Ca$_{2}$Au$_{4}$Ga$_{3}$Sn (P$\bar{4}$m2), neutral point defect V$_{\mathrm{Au}}$ (site 2 of 3), 30 atoms/cell
functional: LDA
D(E) averaged from about 0.4 eV below to about 0.4 eV above E$_{F}$: 0.436 states/eV per atom

Fe$_{7}$Al$_{4}$Ge$_{6}$ (Im$\bar{3}$m), point defect Mn$_{\mathrm{Fe}}$ (6-fold site), 1/14 substitution
functional: GGA-PBEsol
D(E) averaged from about 0.4 eV below to about 0.4 eV above E$_{F}$: 0.645 states/eV per atom
spin polarization ratio near the Fermi energy: -56.07 %
largest atomic spin magnetic moment: 1.657 μB

HfMn4Al (F-43m)
functional: TM
D(E) averaged from about 0.4 eV below to about 0.4 eV above E$_{F}$: 1.103 states/eV per atom
spin polarization ratio near the Fermi energy: 34.02 %
largest atomic spin magnetic moment: 0.605 μB

Ca$_{2}$PtGe$_{2}$ (C2/m), point defect Pb$_{\mathrm{Ge}}$ (4-fold site), 1/12 substitution
functional: r2SCAN+SOC
D(E) averaged from about 0.4 eV below to about 0.4 eV above E$_{F}$: 0.393 states/eV per atom

C11b MoGe$_{2}$, point defect Sr$_{\mathrm{Mo}}$, 1/9 substitution
functional: HSE
D(E) averaged from about 0.4 eV below to about 0.4 eV above E$_{F}$: 0.207 states/eV per atom

Ba$_{5}$InGa$_{2}$ (Fmmm), point defect Zn$_{\mathrm{Ga}}$, 1/8 substitution
functional: HSE
D(E) averaged from about 0.4 eV below to about 0.4 eV above E$_{F}$: 0.867 states/eV per atom

Y6AsSb5 (C2/m), neutral Sb vacancy (site 1 of 3), 36-atom cell
functional: HSE
D(E) averaged from about 0.4 eV below to about 0.4 eV above E$_{F}$: 0.174 states/eV per atom

Zr$_{4}$InN$_{3}$ (P6$_{3}$/mmc)
functional: TM
D(E) averaged from about 0.4 eV below to about 0.4 eV above E$_{F}$: 0.286 states/eV per atom

Ru2CuZn9 (P4/mmm), neutral Cu-on-Zn antisite (site 3 of 4), 48-atom cell
functional: GGA-PBEsol
D(E) averaged from about 0.4 eV below to about 0.4 eV above E$_{F}$: 0.411 states/eV per atom

Ti3TaC (C2/m)
functional: MS1
D(E) averaged from about 0.4 eV below to about 0.4 eV above E$_{F}$: 0.899 states/eV per atom

Mg4ZrNb3N8 (R-3m)
functional: HSE
D(E) averaged from about 0.4 eV below to about 0.4 eV above E$_{F}$: 0.212 states/eV per atom

Ag$_{4}$Zn$_{3}$ (Cmmm)
functional: HSE
D(E) averaged from about 0.4 eV below to about 0.4 eV above E$_{F}$: 0.303 states/eV per atom

Au$_{16}$CdCu$_{11}$Zn$_{4}$ (C2/m)
functional: SOGGA11
remark: doubtful
D(E) averaged from about 0.4 eV below to about 0.4 eV above E$_{F}$: 0.313 states/eV per atom

V2Pt9Zn (P4/mmm), neutral Pt vacancy (site 3 of 4), 48-atom cell
functional: r²SCAN
D(E) averaged from about 0.4 eV below to about 0.4 eV above E$_{F}$: 0.762 states/eV per atom
spin polarization ratio near the Fermi energy: 36.42 %
net μ$_{spin}$ per cell: 7.142 μB
largest atomic spin magnetic moment: 1.359 μB

AlNbCN (P3m1), neutral Al vacancy, 36-atom cell
functional: OFR2
D(E) averaged from about 0.4 eV below to about 0.4 eV above E$_{F}$: 0.344 states/eV per atom

NbIrZn (P$\bar{6}$2m), point defect Li$_{\mathrm{Zn}}$, 1/9 substitution
functional: LDA
D(E) averaged from about 0.4 eV below to about 0.4 eV above E$_{F}$: 0.686 states/eV per atom